Simulation summary

| formula | system | method | remark | result |
|---|---|---|---|---|
| pristine Mo(110) | C atom (bonded to 2 H, O and C) of intact adsorbed SiMe3(OEt), coverage 0.89 × 10¹⁴ cm⁻² | r²SCAN+rVV10 | - | minimum C–H bond length 1.09 angstrom; length of the longest carbon–hydrogen bond 1.10 angstrom; internuclear distance of the carbon-oxygen bond 1.45 angstrom; internuclear distance of the carbon-carbon bond 1.51 angstrom; vertical distance above the highest heavy atom of the adsorbate-free surface 3.0 angstrom |
| α-SiO<sub>2</sub>(0001) (quartz) with 9.7 geminal Si–OH groups per nm² | C atom (bonded to 3 H and C; one of 3 alike) of intact adsorbed AlEt3, coverage 0.70 × 10¹⁴ cm⁻² | r²SCAN+rVV10 | - | minimum C–H bond length 1.09 angstrom; length of the longest carbon–hydrogen bond 1.10 angstrom; internuclear distance of the carbon-carbon bond 1.53 angstrom; vertical distance above the highest heavy atom of the adsorbate-free surface 2.2 angstrom |
| O(2×2)/Ru(0001) surface with hcp-site O at 1/4 ML coverage | C atom (bonded to 3 H and N; one of 10 alike) of intact adsorbed Ta(NMe2)5, coverage 0.99 × 10¹⁴ cm⁻² | r²SCAN+rVV10 | - | minimum C–H bond length 1.09 angstrom; length of the longest carbon–hydrogen bond 1.10 angstrom; internuclear distance of the carbon-nitrogen bond 1.46 angstrom; vertical distance above the highest heavy atom of the adsorbate-free surface 3.3 angstrom |
| hydroxylated α-Al2O3(0001), with 15.3 bridging OH per nm² | C atom (in C4H12NSi; bonded to 3 H and N; one of 2 alike) of the adsorbed product of the step O-H* + SiMe2(NMe2)2 → O-SiMe2(NMe2)* + HNMe2, coverage 0.73 per nm² | r²SCAN+rVV10 | the product may have lower forms | minimum C–H bond length 1.09 angstrom; length of the longest carbon–hydrogen bond 1.10 angstrom; internuclear distance of the carbon-nitrogen bond 1.46 angstrom; vertical distance above the highest heavy atom of the adsorbate-free surface 2.9 angstrom |
| non-crystalline HfO<sub>2</sub> carrying 6.7 OH per nm² of surface | C atom (in C4H10Al; bonded to 3 H and C; one of 2 alike) of the adsorbed product of the step O-H* + AlEt3 → O-AlEt2* + C2H6, coverage 0.84 × 10¹⁴ cm⁻² | r²SCAN+rVV10 | one small patch, and a learned potential made the glass; the product may have lower forms | minimum C–H bond length 1.09 angstrom; length of the longest carbon–hydrogen bond 1.10 angstrom; internuclear distance of the carbon-carbon bond 1.54 angstrom; vertical distance above the highest heavy atom of the adsorbate-free surface 2.1 angstrom |
| H/Si(100)-(2×1) (1 ML, one H per dimer atom) | C atom (in C9H24HfN3; bonded to 2 H, N and C; one of 3 alike) of the adsorbed product of the step Si-H* + Hf(NEtMe)4 → Si-Hf(NEtMe)3* + HNEtMe, coverage 0.85 × 10¹⁴ cm⁻² | r²SCAN+rVV10 | the product may have lower forms | minimum C–H bond length 1.09 angstrom; length of the longest carbon–hydrogen bond 1.10 angstrom; internuclear distance of the carbon-nitrogen bond 1.45 angstrom; internuclear distance of the carbon-carbon bond 1.53 angstrom; vertical distance above the highest heavy atom of the adsorbate-free surface 4.8 angstrom |
| pristine W(110) | C atom (in C6H18N3Ti; bonded to 3 H and N; one of 6 alike) of the adsorbed product of the step Ti(NMe2)4 → Ti(NMe2)3* + NMe2*, coverage 0.88 × 10¹⁴ cm⁻² | r²SCAN+rVV10 | the product may have lower forms | minimum C–H bond length 1.09 angstrom; length of the longest carbon–hydrogen bond 1.10 angstrom; internuclear distance of the carbon-nitrogen bond 1.48 angstrom; vertical distance above the highest heavy atom of the adsorbate-free surface 3.1 angstrom |